Calculated properties

* Ga<sub>2</sub>SeTe<sub>2</sub> (Cc): WC (remark: doubtful: it includes the strain energy of another functional's geometry) formation energy -0.35 eV per atom
* Ca<sub>2</sub>Co<sub>4</sub>B<sub>4</sub>ON (Cmmm): PBEsol+DMFT largest lasting moment of a d shell in the paramagnet 0.183 μB, largest instantaneous moment of a d shell 1.405 μB, mass enhancement of the quasiparticles 1.437